Computed values

Task: estimate the RPBE//rev-vdW-DF2 result for O2 adsorbed on Ru(0001) precovered with 2.0 tmm per nm² (1.02 nm² cell, tmm: trimethylenemethane) (remark: the same calculation in rev-vdW-DF2 missed its lab check on clean surfaces; an adsorbed state may be short-lived; it may split as it lands).
Answer: chemisorption or physisorption energy (negative if bound) -1.51 eV

Q: What does RPBE-D3//r²SCAN+rVV10 give for N2 adsorbed on the hydroxylated (0001) surface of α-Al2O3, with 15.3 bridging OH groups per nm² (undissociated, 0.73 molecules/nm²) (remark: not checked against measurements)?
A: The E_slab+ads − E_slab − E_ads,free is -0.17 eV.